Computed values

C on Si's site near the interface of nitrided SiO2 on the polar faces of 4H-SiC, 1.1 Å into the 4H-SiC from interface 2, the C face, (000-1), of 4H-SiC against nitrided SiO2, at a site bonded to 2 C + 2 N by hybrid DFT (HSE06) (remark: one site in one model; its depth differs with its charge) -> net spin moment (charge state -4) 0.00 μB, length of the C atom's shortest bond, to C (charge state -4) 1.345 Å, intrinsic atomic orbital (IAO) charge of the C atom (charge state -4) -0.26 e